Simulation summary

| formula | system | theory | length of the newly formed Al–Si bond in the product [Å] |
|---|---|---|---|
| Si(100)-2×1 slab with the dangling bond of every dimer atom saturated by one H | reaction Si-H* + AlH3(NMe3) → Si-AlH2(NMe3)* + H2 (ligand exchange on a hydrogen-ended surface), lateral cell size 1.18 nm² | r2SCAN+rVV10 | 2.47 |